Simulation summary

| compound | symmetry | case | method | result |
|---|---|---|---|---|
| Ta₂Pb₂O₇(011) surface | No. 46 | - | r2SCAN+rVV10 | surface energy per unit area 1.2 J m-2 |
| TaMg₂La₂Sr₂SbO₁₂ | No. 146 | - | HSE06 | cell volume per atom 13 Å^3/atom |
| Sn₃PbCs₈Te₁₂ | No. 5 | - | HSE06+D3 | formation energy -0.8 eV per atom |
| InAgTeSe | No. 24 | - | the study of doping limits (r2SCAN+rVV10, against HSE06's band edges) | n-type doping limit below the CBM 0.04 eV; p-type Fermi-level pinning energy above the valence-band maximum 0.08 eV |
| AuNiTi(111) surface | No. 129 | no spin | r2SCAN+rVV10 | E_vac − EF 4.2 eV |
| Sc2Re3Al | P63/mmc | (10-12) surface | r2SCAN | E_vac − EF 3.9 eV |
| BiYO₄ | No. 88 | - | HSE06+D3 | calculated minimum direct band gap 2.80 eV; calculated energy gap including spin-orbit interaction 2.81 eV; volumetric mass density 7.86 g/cc; decomposition energy (negative if stable) 8 meV atom⁻¹ |
| Be₄B₆O₁₃ | No. 160 | - | HSE06 | calculated VBM–CBM gap 8.6 eV |
| TiTaC | P-1 | - | PBEsol | formation energy -0.7 eV per atom |
| Zr6In4C3H2 | P-3m1 | - | r2SCAN | formation energy -0.7 eV per atom |
| La₄O₄N(10-17) surface | No. 166 | - | r2SCAN+rVV10 | E_vac − EF 2.1 eV |
| WCo₃N₄ | No. 121 | - | r2SCAN | cell volume per atom 11 Å^3/atom |
| ThSiC₂ | No. 122 | - | r2SCAN | formation energy -0.1 eV per atom |
| Pt3AuHgIn | C2/m | - | r2SCAN | cell volume per atom 17 Å^3/atom |
| PbMo6O12 | I4/m | - | HSE06 | cell volume per atom 12 Å^3/atom |
| CsC₆(0001) surface | No. 166 | - | r2SCAN+rVV10 | surface energy per unit area 0.3 J m-2 |